{"formula": "CsTlCl2", "sg": "#166", "xc": "r²SCAN+rVV10", "volume [Å³/atom]": 36.5}
{"formula": "ZrCoSi", "sg": "#62", "xc": "DFT (r2SCAN)", "site-projected magnetic moment of Co [μB]": 0.84}
{"formula": "La8MgZn2", "sg": "#12", "xc": "DFT (r2SCAN)", "interband contribution to ε_2 at 3 eV": 8.5, "interband contribution to ε_2 at 5 eV": 4.0}
{"formula": "ScRh2Sb", "sg": "#123", "xc": "DFT (r2SCAN)", "volume [Å³/atom]": 16.7}
{"formula": "MnRuPtAl", "sg": "#216", "xc": "DFT (r2SCAN)", "remark": "metallic, and in good metals electrons carry most of the heat", "B/G": 1.92, "compressional wave velocity [km/s]": 5.56, "transverse elastic wave velocity v_t [km/s]": 3.08, "mean acoustic wave velocity [km/s]": 3.43, "Debye temp. [K]": 425, "minimum phonon thermal conductivity [W/(m·K)]": 1.1}
{"formula": "Ca4N4Se", "sg": "#62", "xc": "DFT (r2SCAN)", "worst-axis ρ_0λ [×10⁻¹⁶ Ω m²]": 51.7}
{"formula": "RbSmGeSe4", "sg": "P212121", "xc": "r²SCAN+rVV10 shifted to the HSE06 gap", "remark": "4f levels left out", "calculated absorption edge offset above E_g [eV]": 0.18, "direct absorption onset at α = 10 μm⁻¹ [eV]": 3.15, "optical absorption coefficient for vertical transitions at a wavelength of 589 nm [per μm]": 0.00, "ideal PCE at 0.5 μm absorber thickness (direct transitions only) [%]": 8.2}
{"formula": "Ce2WMoN6", "sg": "P21/c", "xc": "DFT (r2SCAN)", "Ce 5d projected DOS at the Fermi level (states/eV per Ce atom)": 0.074, "Ce 4f projected DOS at the Fermi level (states/eV per Ce atom)": 1.58, "W 5d projected DOS at the Fermi level (states/eV per W atom)": 0.52, "Mo 4d projected DOS at the Fermi level (states/eV per Mo atom)": 0.96, "N 2p projected DOS at the Fermi level (states/eV per N atom)": 0.11}
{"formula": "Fr2TlNbO4", "sg": "#82", "xc": "DFT (r2SCAN)", "electric field gradient (EFG) V_zz at oxygen nuclei [×10²¹ V/m²]": -0.93, "asymmetry parameter of the electric field gradient at O": 0.38, "O NQCC (absolute value) [MHz]": 0.574, "highest O NQR frequency [MHz]": 0.168}
{"formula": "LaGeF", "sg": "#63", "xc": "DFT (r2SCAN)", "average La Bader charge [e]": 1.82, "average Ge Bader charge [e]": -0.97, "average F Bader charge [e]": -0.85}
{"formula": "Ba2LaPtO6", "sg": "#225", "xc": "DFT (r2SCAN)", "optical absorption per unit volume of a small spherical particle in water between 400 and 700 nm [μm²/μm³]": 2.1, "optical absorption per unit volume of a small spherical particle in water between 700 and 1350 nm [μm²/μm³]": 3.6}
{"formula": "Sc3Ag2Sn", "sg": "#65", "xc": "DFT (r2SCAN)", "CIE 1976 lightness": 73, "a*": -2, "colour coordinate b*": 5, "CIELAB chroma C*": 5}